Calculated properties

Task: estimate the transition-state theory on ωB97M-V//r2SCAN+rVV10 result for the reaction HfCl4 → HfCl3* + Cl* at a full inhibitor layer of HCOOH (bound by HCOOH + OH* → CHO2* + H2O; 6.7 per nm²) on amorphous HfO2 surface with an OH density of 6.7 nm⁻² (supercell area 1.19 nm², p_gas = 10 Pa) (remark: not checked against measurements; from a constrained structure, not a true saddle; one patch of a glass that a learned potential made; other bonds change too; with estimated vibrations).
Answer: log10 of the rate constant of the reaction from the adsorbed state in s⁻¹ (250 °C) -2.4